Formula	Symmetry	System	Method	Result
orthorhombic K(NH₃)₂NH₂	C222₁	-	the Bethe-Salpeter equation (on r2SCAN's bands)	total oscillator strength of the first bright exciton 1.10 per nm³; height of the lowest singlet exciton above the lowest triplet 290.1 meV; best-polarised oscillator strength of the first bright exciton 3.3 per nm³; binding energy of the lowest singlet exciton by the Bethe-Salpeter equation 1.123 eV; height of the first bright exciton above the lowest singlet 35 meV; separation of the lowest singlet from the first that isn't dark 35 meV
ZrGeO4	I41/amd	-	Slack's formula on r2SCAN's elastic constants	lattice thermal conductivity at 300 K by Slack's formula 9.9 W/(m K)
YCo2Si2	I4/mmm	-	DFT (PBEsol)	resistivity at 300 K 13.8 μΩ cm
LiTbCr2O8	P-4n2	-	r2SCAN, of the electrons alone, at long wavelengths	refractive index 1.840; birefringence 0.044
monoclinic La₂SiICl	C2/m	-	r2SCAN+rVV10	volume 31.6 Å³/atom
trigonal Ba₂AcN₂Cl	P3̄m1	-	r2SCAN+rVV10	lowest optical vibration at Γ -94 cm⁻¹; highest vibration at Γ, with the longitudinal shift 438 cm⁻¹
orthorhombic Lu₂AlSi₂	Immm	-	DFT (PBEsol)	resistivity at 300 K 20.8 μΩ cm
3R-ZrCl2	R3m	-	derived from perturbation theory for the dielectric response (r2SCAN)	largest principal refractive index 3.38; largest principal Born charge of Zr 1.35 e
rhombohedral ordered Cs₀.₅Na₀.₅IO₃	R3	-	DFT (r2SCAN)	density 4.46 g/cm³; energy above competing phases 32 meV/atom; cohesive energy 3.09 eV/atom
orthorhombic Ca₃UN₄	Cmmm	temperature: 300	Boltzmann equation in r2SCAN+rVV10	mean lattice thermal conductivity at 300 K by the Boltzmann equation in r2SCAN 8.98 W/(m K)
hexagonal YPd₃B₂	P6/mmm	-	DFT (r2SCAN)	density 8.59 g/cm³; energy above competing phases 276 meV/atom; cohesive energy 5.20 eV/atom; states at Fermi level 0.64 per eV per atom
trigonal ScHf₂Se₆	P3̄1m	-	r2SCAN+rVV10	least plasma energy over polarisations 2.44 eV; share of sunlight that a flat surface absorbs 67 %; plasmonic quality −ε1/ε2 at 633 nm 0.00; reflectance at 633 nm 28 %; transmittance of daylight through a film 200 nm thick 5 %; contrast of the reflectance between polarisations at 633 nm 2 points
cubic ScRu₂Sb	Fm3̄m	-	DFT (r2SCAN)	formation energy -0.66 eV/atom
hexagonal CaRhHgH	P6̄m2	-	a learned potential, which relaxed it where DFT didn't	volume, as a learned potential alone relaxes it 16.66 Å³ per atom; formation energy, as a learned potential alone relaxes it -0.450 eV per atom; energy above rivals, as a learned potential alone relaxes it 42 meV per atom
tetragonal Dy₂BiN	P4/nmm	-	DFT (r2SCAN)	volume 23.3 Å³/atom
BaMgF4	Cmc21	-	r2SCAN, static, by perturbation theory	powder-averaged static d 0.04 pm/V; largest static d for like polarisations 0.08 pm/V
monoclinic Rb₄Hg₃Sn₃F₁₈	C2/m	-	an independent-particle absorption spectrum (r2SCAN+rVV10, shifted to HSE06's gap)	birefringence at 589 nm 0.395; refractive index at 589 nm 1.77; calculated height of the onset of absorption above the band gap 0.15 eV
orthorhombic CsTaB₂O₆	Pmn2₁	-	r2SCAN+rVV10	density 4.98 g/cm³; energy above competing phases -9 meV/atom; cohesive energy 6.70 eV/atom
hexagonal LiZnAs	P6₃mc	-	HSE06, on the structure from r2SCAN, of the electrons alone, at long wavelengths	birefringence in HSE06 0.148; refractive index in HSE06 3.333
rhombohedral YNiAl₄Ge₂	R3̄m	-	DFT (r2SCAN)	formation energy -0.56 eV/atom
cubic Li₂ZnGa	F4̄3m	-	DFT (PBEsol)	volume 14.0 Å³/atom
L12 YAl3	Pm-3m	-	DFT (r2SCAN)	resistivity at 300 K 8.2 μΩ cm
KNa2(BF4)F2	I-4m2	-	r2SCAN, of the electrons alone, at long wavelengths	birefringence 0.001; refractive index 1.347
orthorhombic PtGeS	Pca2₁	-	DFT (r2SCAN)	density 9.70 g/cm³; energy above competing phases -213 meV/atom; cohesive energy 4.85 eV/atom